| compound | space group | system | functional | remark | result | experiment |
|---|---|---|---|---|---|---|
| nickel gallium oxide (NiGaO3) | P63/mmc, hexagonal | (11-20) plane strained biaxially by -1% | HSE | - | maximum atom-resolved spin moment 1.004 μB; E(ε) − E(0) -33.54 meV atom⁻¹; average in-plane stress (σ_xx + σ_yy)/2 (tensile > 0) 2.233 GPa | - |
| ruthenium cobalt lead oxide (RuCoPbO6) | P312, trigonal | at a pressure of 4 GPa | r²SCAN | without LO-TO splitting | highest-frequency Γ mode without LO–TO splitting 672 cm^-1 | - |
| platinum cobalt silicide (PtCoSi) | F-43m, cubic | - | HSE | - | elastic stiffness constant C44 65.27 GPa; Voigt-Reuss-Hill Poisson ratio ν_VRH 0.327; isotropic aggregate V_P 5.417 km/s; S-wave velocity of the polycrystalline material 2.745 km/s; Debye temperature derived from elastic moduli 385.2 K | - |
| intermetallic SrAuZn | Imma, orthorhombic | - | optB86b-vdW | - | V/N 22.2 Å^3/atom | - |
| TiSnO4 | Cmmm | - | GGA-PBEsol | - | calculated smallest valence-to-conduction band gap at the same k-point 1.716 eV | - |
| Al2As3Ga2P | R3m, rhombohedral | - | GGA-PBEsol | - | V/N 22.1 Å^3/atom | - |
| YScGa | P4/nmm | - | HSEsol | - | density of states within about 0.2 eV of the Fermi energy 0.732 states/eV per atom; G_H 42.19 GPa; E_Hill 105.3 GPa; elastic stiffness constant C11 98.63 GPa; elastic stiffness constant C12 65.06 GPa; elastic stiffness constant C13 37.69 GPa | - |
| potassium tin selenide (KSnSe3) | P-1, triclinic | - | GGA-PBEsol | - | harmonic mean of the directional hole effective masses 1.113 m_0; G_H 7.04 GPa; E_Hill 18.51 GPa; highest Γ-point phonon frequency of the simulation cell 240.8 cm^-1; Voigt-Reuss-Hill Poisson ratio ν_VRH 0.314; isotropic aggregate V_P 2.479 km/s | - |
| Cu2GeSiY | I4mm, tetragonal | - | HSE | - | lowest zone-centre optic mode frequency (negative when imaginary) 101.7 cm^-1 | - |
| calcium cadmium oxide (CaCd3O4) | Pm-3m, cubic | - | vdW-DF | - | density of states within about 0.4 eV of the Fermi energy 0.224 states/eV per atom; mixing enthalpy with respect to Fm-3m CaO and Fm-3m CdO -16.5 meV atom⁻¹ | - |
| intermetallic Mn2CoSn | F-43m, cubic | +2.4% strain applied along the [111] axis | r²SCAN | without LO-TO splitting | highest-frequency Γ mode without LO–TO splitting 247 cm^-1 | - |
| Ge3Si2Sn | Cm, monoclinic | (001) plane strained biaxially by -1% | GGA-PBEsol | - | lowest zone-centre optic mode frequency (negative when imaginary) 57.85 cm^-1 | - |
| intermetallic Ti2Ga | P63/mmc, hexagonal | - | HSE | - | density of states within about 0.2 eV of the Fermi energy 0.575 states/eV per atom | - |
| Mg4SSe3 | Cm, monoclinic | - | r²SCAN | - | lowest zone-centre optic mode frequency (negative when imaginary) 63.45 cm^-1 | - |
| intermetallic SrAu2AlSn | Imm2, orthorhombic | - | r2SCAN+rVV10 | - | formation energy -0.58 eV per atom | - |
| AgCuHgSnTe4 | I-4, tetragonal | at a pressure of 4 GPa | r²SCAN | - | V/N 29.8 Å^3/atom | - |
| intermetallic WRu4Al3 | I4/mmm, tetragonal | - | HSE | - | compression modulus 261 GPa | - |
| Cd3MgS3Se | P3m1, trigonal | at a pressure of 4 GPa | SCAN | - | V/N 23.9 Å^3/atom | - |
| calcium vanadium oxide (Ca2V2O7) | P-1, triclinic | biaxially strained by +2% in the (001) plane, cell otherwise fixed | SevenNet-l3i5 (machine-learned potential) | - | E(ε) − E(0) 6.409 meV atom⁻¹; average in-plane stress (σ_xx + σ_yy)/2 (tensile > 0) 3.559 GPa | - |
| CsKNa4Rb2Te4 | I4mm, tetragonal | - | GGA-PBEsol | - | elastic stiffness constant C33 25.22 GPa; elastic stiffness constant C44 7.45 GPa; Voigt-Reuss-Hill Poisson ratio ν_VRH 0.286; isotropic aggregate V_P 2.819 km/s; S-wave velocity of the polycrystalline material 1.542 km/s; Debye temperature derived from elastic moduli 154.2 K | - |
| CoO | R3m | - | HISS | - | maximum atom-resolved spin moment 2.582 μB | CoO (NaCl type, Fm-3m): ordered moment 3.8 μB (for Co, extrapolated to 0 K) |
| CsFeGeKTe4 | I222, orthorhombic | - | PET-OMat-S (machine-learned potential) | - | S-wave velocity of the polycrystalline material 1.181 km/s; Debye temperature derived from elastic moduli 118.1 K | - |
| sodium thallium aluminum fluoride (NaTl2AlF6) | Fm-3m, cubic | - | r²SCAN | - | lowest zone-centre optic mode frequency (negative when imaginary) 55.61 cm^-1 | - |
| scandium silicide (Sc3Si2) | P4/mbm, tetragonal | - | r²SCAN | - | basal-plane resistivity due to electron-phonon scattering at room temperature 50.42 μΩ·cm; phonon-induced electrical resistivity in the c direction at room temperature 100.6 μΩ·cm; λ_ep 0.489; electron mean free path λ (300 K) 2.845 nm | - |
| lanthanum gallium fluoride (LaGaF6) | Fm-3m, cubic | - | DD-r2SCANH | - | calculated smallest valence-to-conduction band gap at the same k-point 12.64 eV | - |
| Cu3Ga3S3Te2Se | P31m | - | r2SCAN+D3(BJ) | - | density 5.093 g/cm³; average distance from each atom to its closest neighbor 2.348 Å; unit-cell edge length a 6.327 Å; lattice parameter c 7.807 Å; mean distance between the copper site and the 4 closest atoms 2.426 Å | - |
| CaMg3Sb2N6 | P1 | - | r²SCAN | doubtful | harmonic mean of the directional hole effective masses 3.381 m_0 | - |
| intermetallic NbRhCu4 | F-43m, cubic | - | GGA-PBEsol | doubtful: the average over energy may be far from the value at the Fermi level itself, and can even change the other way | density of states within about 0.2 eV of the Fermi energy 0.322 states/eV per atom | - |
| half-Heusler NiSbY | - | - | HSE | - | calculated bandgap 0.48 eV | - |
| barium lutetium silver oxide (Ba2LuAgO4) | P4/mmm, tetragonal | in the unit cell of Ba2ScAgO4 | mBJ | - | calculated bandgap 1.97 eV | - |
| Na4SSe | R-3m, rhombohedral | - | r²SCAN | - | density 2.312 g/cm³; average distance from each atom to its closest neighbor 2.839 Å; unit-cell edge length a 4.688 Å; lattice parameter c 22.98 Å; Na-site bond distance averaged over the first neighbor shell 3.048 Å | - |
| 2H-AlCuO2 | - | at a pressure of 8 GPa | DD-RSH-CAM | - | calculated bandgap 4.42 eV | - |